non-crystalline SiO2 with 4.1 surface OH groups per square nanometer, reaction O-H* + HfCl4 → O-HfCl3* + HCl at a full inhibitor layer of 2,2,6,6-tetramethyl-3,5-heptanedione (enol) (bound by Hthd + OH* → C11H19O2* + H2O; 1.4 per nm²), less one molecule per cell,, 1.45 nm² surface unit cell | HSE06-D3(BJ)//r²SCAN+rVV10 (remark: not checked against measurements; one patch of a glass that a learned potential made; the slab has a lower form) | transition-state energy relative to the separated reactants: -1.03 eV | barrier height measured from the adsorbed state: 0.52 eV | ΔE‡ shift of the TS level by the inhibitor (inhibited − uninhibited, best site on each): -0.30 eV | reaction energy with the products still adsorbed, referenced to the separated reactants: -1.14 eV | reaction energy including product desorption, relative to the separated reactants: -0.78 eV
bare Ru(0001), reaction [C4H9S]* + Hf(NMe2)4 → NMe2* + [C4H9S]Hf(NMe2)3 (Hf(NMe2)4 = tetrakis(dimethylamido)hafnium) at a full inhibitor layer of butanethiol (bound by BuSH → C4H9S* + ½ H2; 5.7 per nm²), less one molecule per cell,, 1.57 nm² cell | rev-vdW-DF2//r²SCAN+rVV10 (remark: not checked against measurements; from a constrained structure, not a true saddle) | transition-state energy relative to the separated reactants: 4.40 eV | barrier height measured from the adsorbed state: 5.00 eV
non-crystalline Al2O3 with 7.2 surface OH groups per square nanometer, reaction O-H* + MoO2Cl2 → O-MoO2Cl* + HCl at a full inhibitor layer of butylamine (bound by BuNH2 + OH* → C4H10N* + H2O; 3.6 per nm²), 1.11 nm² surface unit cell | ωB97M-V//r²SCAN+rVV10 (remark: not checked against measurements; an unconfirmed saddle; one patch of a glass that a learned potential made; the slab has a lower form) | transition-state energy relative to the separated reactants: -0.17 eV | barrier height measured from the adsorbed state: 0.86 eV
non-crystalline HfO2 with 6.7 surface OH groups per square nanometer, reaction O-H* + HfCp(NMe2)3 → O-Hf(C5H5)(NMe2)2* + HNMe2 (HfCp(NMe2)3 = (cyclopentadienyl)tris(dimethylamido)hafnium) at a full inhibitor layer of pivalic acid (bound by tBuCOOH + OH* → C5H9O2* + H2O; 3.3 per nm²), less one molecule per cell,, 1.19 nm² surface unit cell | r²SCAN+rVV10 (remark: not checked against measurements; one patch of a glass that a learned potential made) | transition-state energy relative to the separated reactants: 1.15 eV | barrier height measured from the adsorbed state: 2.23 eV | ΔE‡ shift of the TS level by the inhibitor (inhibited − uninhibited, best site on each): 2.88 eV | reaction energy with the products still adsorbed, referenced to the separated reactants: -0.06 eV | reaction energy including product desorption, relative to the separated reactants: -0.32 eV
amorphous Si3N4 with 4.3 NH2 and 4.3 NH per nm², reaction N-H* + Mo(NMe2)4 → N-Mo(NMe2)3* + HNMe2 (Mo(NMe2)4 = tetrakis(dimethylamido)molybdenum) at a full inhibitor layer of acetic acid (bound by AcOH + NH2* → C2H3O2* + NH3; 4.3 per nm²), less one molecule per cell,, 1.16 nm² cell | HSE06-D3(BJ)//r²SCAN+rVV10 (remark: not checked against measurements; its edge-sharing tetrahedra may be unusually reactive; one patch of a glass that a learned potential made; the slab has a lower form) | transition-state energy relative to the separated reactants: 1.10 eV | barrier height measured from the adsorbed state: 1.95 eV | ΔE‡ shift of the TS level by the inhibitor (inhibited − uninhibited, best site on each): 1.30 eV | reaction energy including product desorption, relative to the separated reactants: -0.04 eV
bare W(110), reaction Hf(NMe2)4 → C8H23HfN4* + H* (by C-H scission; Hf(NMe2)4 = tetrakis(dimethylamido)hafnium) at a full inhibitor layer of 1-hexyne (bound by BuCCH → C6H9* + ½ H2; 5.4 per nm²), less one molecule per cell,, 1.48 nm² cell | r²SCAN+rVV10 (remark: not checked against measurements) | transition-state energy relative to the separated reactants: 1.00 eV | barrier height measured from the adsorbed state: 1.58 eV | ΔE‡ shift of the TS level by the inhibitor (inhibited − uninhibited, best site on each): 4.62 eV